DFT results

Q: What does HSE06-D3//r2SCAN+rVV10 give for SiH3 adsorbed on Si(100)-(2×1), with one OH and one H on each dimer, and every OH on the same side of the row (coverage 0.85 per nm², intact) (remark: not checked against measurements; at best metastable, as a reacted form is lower in r2SCAN+rVV10; a bond of the surface opens)?
A: The adsorption energy (negative if bound) is -1.00 eV.

Task: estimate the ωB97M-V//r2SCAN+rVV10 result for SiMe4 adsorbed on hydroxylated hexagonal La2O3(0001), with 10.0 OH per nm² (non-dissociative adsorption, θ = 0.83 nm⁻²) (remark: not checked against measurements; one of several forms of this termination; the surface is metastable, as it has a lower form).
Answer: adsorption energy (negative if bound) -0.54 eV

Q: What does rev-vdW-DF2//r2SCAN+rVV10 give for TiI4 adsorbed on α-cristobalite SiO2(101) with 2.4 OSiMe3 and 2.4 OH per nm² (coverage 0.61 per nm², intact) (remark: not checked against measurements; distant slab atoms move, so it may depend on the cell's size; one of several forms of this termination)?
A: The adsorption energy (negative if bound) is -0.46 eV.

Q: What does rev-vdW-DF2//r2SCAN+rVV10 give for SiBr$_{4}$ on clean α-Al$_{2}$O$_{3}$(0001) (non-dissociative adsorption, θ = 0.73 nm⁻²) (remark: not checked against measurements; at best metastable, as a reacted form is lower in r2SCAN+rVV10)?
A: The adsorption energy (negative if bound) is -0.69 eV.

Q: What does rev-vdW-DF2 give for cymene adsorbed on Ru(10-11) (cymene: p-cymene) (remark: this method missed its lab check)?
A: The adsorption energy E$_{ads}$ (negative = bound) is -2.98 eV and the E$_{form}$ using CH$_{4}$ gas and H$_{2}$ gas as references is 5.63 eV.

Task: estimate the HSE06-D3//r2SCAN+rVV10 result for butanal adsorbed on hydroxylated monoclinic HfO2(-111), with 2.3 terminal OH and 2.3 bridging OH per nm² (non-dissociative adsorption, θ = 0.76 nm⁻²) (remark: not checked against measurements; a bond of the surface opens).
Answer: adsorption energy (negative if bound) -1.58 eV

Task: estimate the rev-vdW-DF2 result for Mo(C$_{6}$H$_{6}$)$_{2}$ on a (2×1)-O overlayer at threefold hollows on Mo(110), θ_O = 1/2 ML (non-dissociative adsorption, θ = 0.89 nm⁻²) (remark: not checked against measurements; at best metastable, as a reacted form is lower in r2SCAN+rVV10).
Answer: adsorption energy (negative if bound) -1.17 eV

Task: estimate the r2SCAN+rVV10 result for acetic acid adsorbed on hydroxylated monoclinic ZrO2(-111), with 4.5 bridging OH per nm² (coverage 0.75 per nm², intact) (remark: not checked against measurements; at best metastable, as a reacted form is lower in r2SCAN+rVV10; a bond of the surface opens).
Answer: adsorption energy (negative if bound) -1.54 eV